Simulation summary

compound & symmetry & case & theory & remark & result \\
\hline
F interstitial in low-density amorphous InGaZnO$_4$ (4.75 g/cm³) & - & fluoride site at q = -1, bond lengths F–Ga 2.06 Å and F–In 2.18 Å, E$_F$ at the CBM, referenced to ½F$_2$ & HSE06 & a learned potential made the glass; not checked against measurements; one site in one model & formation energy in charge state -1 -3.33 eV \\
B at the Σ5 (310)[001] symmetric tilt grain boundary in bcc Mo & - & one solute atom per 0.78 nm² & r²SCAN & not checked against measurements & E$_{seg}$^FS (interstitial site in bulk Mo → most stable site on either fracture surface, negative = bound) -2.98 eV \\
free pair of neutral vanadium and arsenic atoms & - & ΔE = E$_{pair}$ − ΣE_atom, lowest electronic state identified & scalar-relativistic Hartree-Fock & not checked against measurements & energy relative to the separated atoms at R = 1.2 Å 47.22 eV; energy relative to the separated atoms at R = 1.3 Å 31.14 eV; energy relative to the separated atoms at R = 1.4 Å 20.93 eV; energy relative to the separated atoms at R = 1.5 Å 14.25 eV; energy relative to the separated atoms at R = 1.6 Å 9.787 eV; energy relative to the separated atoms at R = 1.8 Å 4.324 eV \\
ZrO$_2$ (polar orthorhombic Pca2₁) doped with Ba on 3.12% of the cation sublattice and charge-balanced by vacancies on 1.56% of O sites & - & in-plane cell vectors of the polar phase's (111) plane scaled by -3% biaxial strain, own orientation of lowest energy, one special quasi-random Zr$_{31}$BaO$_{63}$ cell & PBEsol & not checked against measurements & smallest pseudocubic lattice constant 5.002 angstrom; b$_{pc}$ (a$_{pc}$ ≤ b$_{pc}$ ≤ c$_{pc}$) 5.044 angstrom; largest pseudocubic lattice parameter 5.208 angstrom \\
AlN(0001) surface terminated by NH$_2$ on three quarters of the top Al and by NH$_3$ on the remaining quarter & - & reaction N-H* + Ru(EtCp)2 → N-Ru(EtCp)* + EtCpH (Ru(EtCp)2 = bis(ethylcyclopentadienyl)ruthenium), 1.00 nm² supercell & optB88-vdW//r2SCAN+rVV10 & r2SCAN+rVV10 missed its lab check on barriers; a lower path may exist; crowded by its periodic images; the polar slab has an unscreened field & activation barrier relative to the adsorbed state 3.41 eV \\
dissociation AlH(Me-amd)* → AlH* + Me-amd* on the Al/Ni-terminated NiAl(110) surface & - & Me-amd: N,N'-dimethylacetamidinate & RPBE//rev-vdW-DF2 & the saddle has no imaginary mode on a rigid slab & intrinsic activation energy of the surface step, from the adsorbed reactant 2.33 eV \\
rhombohedral YOF & R-3m & As on F's site & DD-RSH-CAM & - & nearest-neighbour As–O distance, charge state +4 1.74 angstrom; displacement of As from the lattice site in charge state +4 0.37 angstrom; nearest-neighbour As–O distance, charge state +2 1.82 angstrom; displacement of As from the lattice site in charge state +2 0.39 angstrom; nearest-neighbour As–O distance, charge state 0 1.93 angstrom; displacement of As from the lattice site in charge state 0 0.77 angstrom \\
amorphous In-Ga-Zn oxide (In:Ga:Zn = 4:1:1) & - & O atom (bonded to 1 In, 1 Ga and 1 Zn; 3.13 Å from the defect) at interstitial H (charge +1; as a hydroxyl; nearest metals Ga at 2.4 Å, In at 2.7 Å, In at 2.7 Å, Ga at 2.9 Å and Ga at 3.1 Å) & r²SCAN & such values missed their lab check; a learned potential made the glass & ¹⁷O quadrupolar coupling constant C_Q 4.53 MHz; asymmetry parameter of the nuclear quadrupole interaction 0.42 \\